Calculated properties

[AM05] L12 PtNi₃ [Pm3̄m, #221], under biaxial strain of +1% in the (110) plane: net moment = 0.6 μB/atom; vs experimental value: unstrained PtNi3 (Cu3Au type, Pm-3m): saturation moment per atom 0.415 μB (0 K, ordered state)
[DFT (LDA)] VClBr₃ [Pmn2₁, #31]: volume = 29 Å³/atom
[hybrid DFT (HSE06)] Ga₃AlN₂As₂ [Cmm2, #35]: density of states within about 0.2 eV of the Fermi level = 0.079 states/eV per atom
[hybrid DFT (HSE06)] ZnTe [F-43m], -2.4% uniaxial strain along [110]: calculated smallest direct gap = 2.160 eV; vs experimental value: unstrained ZnTe (F-43m): band gap 2.26 eV (bulk)
[PET-OMat-S (machine-learned potential)] GaAlNAs [P4̄m2, #115]: energy of formation = -0.4 eV/atom
[DFT (PBEsol)] MgTl2SiSe4 [I-42m], +2% biaxial strain in the (001) plane (remark: without LO-TO splitting): top optical phonon = 404 cm-1
[GFN1-xTB (tight binding)] zirconium triselenide [P2₁/m, #11], +3% biaxial (001) strain at constant perpendicular cell length: lowest optical phonon at the zone centre (negative if imaginary) = 49.02 cm⁻¹
[DFT (r2SCAN)] Ca₂SnSe₃ [P3̄m1, #164]: energy of formation = -1.7 eV/atom
[hybrid DFT (HSE06)] VWIrPt [Pmmm]: lowest optical phonon at the zone centre (negative if imaginary) = 90.42 cm⁻¹
[hybrid DFT (HSE06)] calcium metavanadate [C2/m, #12]: calculated smallest direct gap = 4.502 eV
[DFT (PBEsol)] TaVNb2W2C6 [Amm2]: energy of formation = -0.3 eV/atom
[hybrid DFT (HSE06)] Cr3WSb8 [P422], -2.4% biaxial strain in the (110) plane: volume = 21 Å³/atom
[HSE12] CaVO₃ [R3c, #161], with the lattice vectors of CaNbO₃: largest spin moment on one atom = 0.826 μB
[hybrid DFT (HSE06)] MgAg₂SnTe₄ [P4̄2m, #111]: calculated smallest direct gap = 0.537 eV
[DFT (PBEsol)] TiAgZnCd [P4mm, #99]: volume = 16 Å³/atom
[hybrid DFT (HSE06)] HfRu₂Sn [Fm3̄m, #225], with the lattice vectors of TiRu₂Sn (remark: doubtful): calculated band gap = 0.4 eV
[hybrid DFT (HSE06)] CdAlAsS [R3m, #160], with the lattice vectors of CdAlSbS: calculated band gap = 1.5 eV
[MACE-MPA-0+D3(BJ) (machine-learned potential)] AgAlSnTe₄ [I4̄, #82]: elastic constant C44 = 20.20 GPa, Poisson's ratio (Hill average) = 0.313, longitudinal speed of sound in a polycrystal = 2.951 km/s, transverse speed of sound in a polycrystal = 1.540 km/s, elastic Debye temperature = 160.8 K
[r2SCAN+rVV10] Na₃MnH₆ [R3̄, #148]: largest spin moment on one atom = 1.676 μB
[PET-MAD-S 1.6 (machine-learned potential)] ZnCdI₄ [P222₁, #17]: bulk modulus = 9 GPa
[HSEsol] niobium diphosphide [C2/m, #12], under biaxial strain of -1% in the (001) plane: energy relative to the unstrained cell = 3.331 meV/atom, mean in-plane stress, positive in tension = -3.504 GPa
[MS1] Ca₄TeSF₄ [C2/m, #12] (remark: doubtful): hole mass (harmonic mean over directions) = 0.661 m_e
[SevenNet-l3i5 (machine-learned potential)] TiAgZnAl [F4̄3m, #216]: shear modulus (Hill average) = 8.36 GPa, Young's modulus (Hill average) = 24.41 GPa, elastic constant C11 = 102.0 GPa, elastic constant C12 = 98.67 GPa, elastic constant C44 = 20.51 GPa, Poisson's ratio (Hill average) = 0.459
[DFT (PBEsol)] Y₂Ag [I4/mcm, #140]: Drude plasma energy (mean over directions) = 2.529 eV, Drude plasma energy (in the basal plane) = 2.190 eV, Drude plasma energy (along c) = 3.097 eV, resistivity times mean free path, ρλ (mean over directions) = 14.04 10⁻¹⁶ Ω m², resistivity times mean free path, ρλ (in the basal plane) = 20.52 10⁻¹⁶ Ω m², resistivity times mean free path, ρλ (along c) = 8.604 10⁻¹⁶ Ω m²
[DFT (PBEsol)] Lu₅ScTaO₁₂ [P1, #1]: shear modulus (Hill average) = 71.46 GPa, Young's modulus (Hill average) = 187.8 GPa, highest zone-centre vibration of the computed cell = 767.3 cm⁻¹, energy of mixing from Sc6TaO12 and Lu6TaO12 in the R-3 structure = 3.305 meV/atom, Poisson's ratio (Hill average) = 0.314, longitudinal speed of sound in a polycrystal = 5.375 km/s
[DFT (PBEsol)] CoSnO₂ [P6₃/mmc, #194], with the lattice vectors of CrSnO₂ (remark: without LO-TO splitting): top optical phonon = 509 cm-1
[DFT (PBEsol)] Cu₃Sc₃SiSe₈ [P4̄, #81], under biaxial strain of -1.2% in the (001) plane (remark: without LO-TO splitting): top optical phonon = 401 cm-1
[DFT (PBEsol)] CsZnInBr₂Cl₄ [C2, #5]: volume = 33 Å³/atom
[SCAN+rVV10] Ti₆PdSn [Pm3̄, #200]: energy of formation = -0.4 eV/atom
[DFT (PBEsol)] CaNiGe [P4/nmm, #129]: resistivity times mean free path, ρλ (along c) = 25.73 10⁻¹⁶ Ω m²
[DFT (r2SCAN)] RhIn2 [Cmc21], -3% uniaxial strain along [001]: longest distance from In to its first shell of neighbours = 2.714 Å, mean transverse strain = 1.264 %
[HISS+SOC] Ba₂Au [P3̄m1, #164]: calculated band gap = 0.0 eV